Simulation summary

zinc orthosilicate-V, (001)-plane biaxial strain: +3%, cell clamped out of plane by rigid-ion Morse (force field) → energy relative to the unstrained structure 20.70 meV atom⁻¹, average in-plane stress (σxx + σyy)/2 (tensile > 0) 10.38 GPa
Ni7Fe6Co (space group P4/mmm) by MEAM (force field) → bulk modulus B 183 GPa
LiTl2CoF6 (space group C2/c) by PBE+U → maximum local spin moment 3.250 μ_B
thortveitite-type Mg2As2O7 (space group C2/m) by SOGGA → optical absorption threshold at 10 per micron 4.747 eV, optical reflectance for 589 nm light 9.354 %, n at 589 nm 1.881, 589 nm extinction coefficient 0.000, n at 193 nm 1.959, 193 nm extinction coefficient 0.506
Sn2AlNi9 (space group I4/mmm), ordered I4/mmm structure with 67% unlike-atom pairs by GAM → density of states within about 0.4 eV of the Fermi energy 1.008 states/eV per atom, spin polarisation in the vicinity of the Fermi level -15.39 %, maximum local spin moment 0.126 μ_B
Sr2CoGe (space group R3m) by MACE-MPA-0 (machine-learned potential) → bulk modulus B 30 GPa
carbon dioxide-III, 6 GPa by rev-vdW-DF2 → average electron effective mass 1.21 m_e
CrSn2 (space group P6222) by LAK → density of states within about 0.2 eV of the Fermi energy 0.584 states/eV per atom, spin polarisation in the vicinity of the Fermi level -2.05 %, maximum local spin moment 3.825 μ_B
Al2Ga3P3As2 (space group R3m) by PBEsol → volume per atom 21.2 Å³/atom
Zn3Hg2CdSe6 (space group Pmm2) by r2SCAN → median optical transition energy E_med 4.708 eV
CrSeBr (chromium selenide bromide) (space group C2/m), 120° spiral spin structure by rVV10 → ⟨dNN⟩ 2.547 angstrom
Ni2CoMo (space group P4/mmm) by RPA@PBEsol (remark: doubtful: it includes the strain energy of another functional's geometry) → formation energy 0.11 eV atom⁻¹
InZnNi6 (space group P-6m2) by PBEsol → magnetic moment per atom 0.21 Bohr magnetons per atom
Ag2CdSiSe3Te (space group Cm) by HSE06 → computed minimum direct energy gap 1.276 eV, reciprocal of the direction-averaged inverse hole effective mass 0.820 m_e
GaFe7 (space group I4/mmm) by r2SCAN → transverse sound velocity vt of the polycrystalline aggregate 2.693 km/s, ΘD (elastic) 394.7 K
WNb3ZrN5 (space group Imm2) by PET-OMat-S (machine-learned potential) → min. optical phonon freq. at Γ (imag. as negative) -154.7 1/cm
SrAuP (space group P-6m2) by PBEsol → density of states within about 0.2 eV of the Fermi energy 0.217 states/eV per atom
Li5NaS6 (space group R32) by vdW-DF (remark: doubtful: it includes the strain energy of another functional's geometry) → formation energy -1.13 eV atom⁻¹
Co2MnAl4 (space group I4mm) by OFR2 (remark: not the ground state; doubtful: it includes the strain energy of another functional's geometry) → formation energy -0.23 eV atom⁻¹
A15 AuZr3, (110) biaxial strain, ε = -2% by PBEsol → density of states within about 0.2 eV of the Fermi energy 1.056 states/eV per atom, energy relative to the unstrained structure 10.61 meV atom⁻¹, average in-plane stress (σxx + σyy)/2 (tensile > 0) -4.476 GPa
Ba3As2Sb (space group P-62m), (10-10) biaxial strain, ε = -3.6% by r2SCAN → volume per atom 37.4 Å³/atom
NiVLu2O6 (space group R-3), lattice parameters set to La2VNiO6 values by PBEsol (remark: doubtful) → density of states within about 0.2 eV of the Fermi energy 0.421 states/eV per atom, spin polarisation in the vicinity of the Fermi level -99.98 %, maximum local spin moment 1.370 μ_B
AlPt4 (space group I4/m) by r2SCAN → D_calc 17.84 g/cc, ⟨dNN⟩ 2.723 angstrom, length of lattice vector a 6.148 angstrom, unit-cell parameter c 3.975 angstrom, average distance from the Pt site to its 12 nearest neighbors 2.771 angstrom
UZn2P2O10 (space group C2/m) by HISS → computed minimum direct energy gap 5.176 eV